Calculated properties

Formula & Method & Result \\
\hline
Si-site Sn at the junction of amorphous Ti$_{0.50}$Si$_{0.50}$ with Si (sample no. 11, layer 1, site no. 1, local environment: 3 Ti, 3 Si) & PET-MAD (a learned potential, unrelaxed) & ΔE$_{seg}$ (bulk reference) -0.489 eV \\
S in a void of the film (site 3, with 3 Ti, 3 Ge and 2 Si as neighbours) at a contact of amorphous Ti0.50(Si,Ge)0.50 on Si0.5Ge0.5, sample 5 & r2SCAN (VASP, relaxed) & ΔE$_{seg}$ (bulk reference) -3.12 eV; electron injection barrier shift 0.0303 eV; ΔV on dopant incorporation 10.6 Å^3 \\
S for Si in the film (site 5, with 6 Ti and 2 Si as neighbours) at a contact of amorphous Ti0.50Si0.50 on Si, sample 6 & PET-MAD (a learned potential, unrelaxed) & ΔE$_{seg}$ (bulk reference) -1.60 eV \\
Ga dopant occupying Si site 1 in layer 1 of an amorphous Ti$_{0.50}$(Si,Ge)0.50 contact to Si$_{0.5}$Ge$_{0.5}$ (2 Ge and 2 Si nearest neighbors, sample 11) & r2SCAN (VASP, relaxed) & ΔE$_{seg}$ (bulk reference) -0.487 eV; electron injection barrier shift 0.597 eV; ΔV on dopant incorporation 2.15 Å^3 \\
phosphorus dopant replacing silicon at site 1 of atomic plane 3 (coordinated by 4 Si) at the interface between silicon and amorphous Pt$_{0.50}$Si$_{0.50}$, sample 3 & HSE06+SOC & ΔE$_{seg}$ (bulk reference) -1.18 eV; electron injection barrier shift -0.690 eV \\
interstitial In in the amorphous film of an a-Ti$_{0.50}$Si$_{0.50}$/Si contact (site 1, 2 Ti and 8 Si neighbors, sample 10) & r2SCAN (VASP, relaxed) & ΔE$_{seg}$ (bulk reference) -0.764 eV; electron injection barrier shift -0.0142 eV; ΔV on dopant incorporation 6.86 Å^3 \\
Se impurity occupying Si site 1 in layer 2 of an amorphous Ti$_{0.50}$(Si,Ge)0.50 contact to Si$_{0.5}$Ge$_{0.5}$ (1 Ge and 3 Si neighbors, wide sample 3) & r2SCAN (VASP, relaxed) & ΔE$_{seg}$ (bulk reference) -1.62 eV; electron injection barrier shift -0.182 eV; ΔV on dopant incorporation 6.30 Å^3 \\
Si$_{0.5}$Ge$_{0.5}$ contacted by amorphous Ti$_{0.33}$(Si,Ge)0.67 (sample 1) with Sb in place of Ge at site 4 of plane 2 (neighboring atoms: 3 Ge, 1 Si) & r2SCAN (VASP, relaxed, spin orbit: False) & ΔE$_{seg}$ (bulk reference) -0.664 eV; electron injection barrier shift -0.615 eV; ΔV on dopant incorporation 7.02 Å^3 \\
selenium dopant replacing silicon at site 1 of atomic plane 2 (coordinated by 4 Si) at the interface between silicon and amorphous Ti$_{0.50}$Si$_{0.50}$, sample 23 & r2SCAN (VASP, relaxed) & ΔE$_{seg}$ (bulk reference) -0.86 eV; electron injection barrier shift -0.364 eV; ΔV on dopant incorporation 3.01 Å^3 \\
substitutional Sn on Ge site 4 (2 Ti, 3 Ge and 1 Si neighbors) in the amorphous Ti$_{0.33}$(Si,Ge)0.67 contact film on Si$_{0.5}$Ge$_{0.5}$ (sample 4) & HSE06+SOC & ΔE$_{seg}$ (bulk reference) -0.522 eV; electron injection barrier shift -0.0251 eV \\
a-Ti$_{0.33}$Si$_{0.67}$/Si contact sample #4 with Si-site B in the film (site #10, neighbors 7 × Ti, 2 × Si) & PET-MAD (a learned potential, unrelaxed) & ΔE$_{seg}$ (bulk reference) -0.483 eV \\
interstitial B in the amorphous film of an a-Ti$_{0.50}$(Si,Ge)0.50/Si$_{0.5}$Ge$_{0.5}$ contact (site 3, 3 Ti, 4 Ge and 1 Si neighbors, sample 16) & PET-MAD (a learned potential, unrelaxed) & ΔE$_{seg}$ (bulk reference) -0.17 eV \\
Al for Si in the film (site 5, with 6 Ti and 2 Si as neighbours) at a contact of amorphous Ti0.50Si0.50 on Si, sample 6 & HSE06+SOC & ΔE$_{seg}$ (bulk reference) -0.618 eV; electron injection barrier shift 0.0408 eV \\
Sb for Si in plane 2 (site 4, with 3 Ti and 3 Si as neighbours) at a contact of amorphous Ti0.50Si0.50 on Si, sample 14 & r2SCAN (VASP, relaxed, cutoff ev: 420, force limit: 0.015, spin orbit: False) & ΔE$_{seg}$ (bulk reference) -0.742 eV; electron injection barrier shift -0.0604 eV; ΔV on dopant incorporation 13.8 Å^3 \\
indium dopant occupying germanium site 3 in atomic plane 1, surrounded by 2 Ti, 1 Ge and 2 Si atoms, in sample 3 of the interface between Si$_{0.5}$Ge$_{0.5}$ and amorphous Ti$_{0.33}$(Si,Ge)0.67 & HSE06+SOC & ΔE$_{seg}$ (bulk reference) -1.29 eV; electron injection barrier shift 0.316 eV \\
interstitial As in the amorphous film of an a-Ti$_{0.50}$Si$_{0.50}$/Si contact (site 3, 1 Ti and 6 Si neighbors, wide sample 2) & r2SCAN (VASP, relaxed) & ΔE$_{seg}$ (bulk reference) -0.939 eV; electron injection barrier shift -0.00778 eV; ΔV on dopant incorporation 20.8 Å^3 \\
substitutional P on the Ge site coordinated by 1 Ti and 3 Ge (site 3) in an amorphous Ti$_{0.50}$(Si,Ge)0.50 contact layer on Si$_{0.5}$Ge$_{0.5}$ (sample 11) & r2SCAN (VASP, relaxed) & ΔE$_{seg}$ (bulk reference) -1.12 eV; electron injection barrier shift -0.0115 eV; ΔV on dopant incorporation 0.509 Å^3 \\
phosphorus dopant replacing silicon at site 2 of atomic plane 3 (coordinated by 4 Si) at the interface between silicon and amorphous Ti$_{0.50}$Si$_{0.50}$, sample 1 & r2SCAN (VASP, relaxed) & ΔE$_{seg}$ (bulk reference) -0.412 eV; electron injection barrier shift -0.278 eV; ΔV on dopant incorporation -0.314 Å^3 \\
Si$_{0.5}$Ge$_{0.5}$ contacted by amorphous Ti$_{0.33}$(Si,Ge)0.67 (sample 4) with Al in place of Ge at site 3 of plane 5 (neighboring atoms: 1 Ge, 3 Si) & r2SCAN (VASP, relaxed, k points: 6) & ΔE$_{seg}$ (bulk reference) -0.253 eV; electron injection barrier shift 0.866 eV; ΔV on dopant incorporation 1.86 Å^3 \\
As dopant occupying Si site 1 in layer 1 of an amorphous Ti$_{0.50}$(Si,Ge)0.50 contact to Si$_{0.5}$Ge$_{0.5}$ (3 Ge and 1 Si nearest neighbors, sample 15) & r2SCAN (VASP, relaxed) & ΔE$_{seg}$ (bulk reference) -0.877 eV; electron injection barrier shift -0.404 eV; ΔV on dopant incorporation 1.94 Å^3 \\
Si-site Ga at the junction of amorphous Ti$_{0.50}$Si$_{0.50}$ with Si (sample no. 3, layer 1, site no. 4, local environment: 4 Ti, 4 Si) & PET-MAD (a learned potential, unrelaxed) & ΔE$_{seg}$ (bulk reference) -0.471 eV \\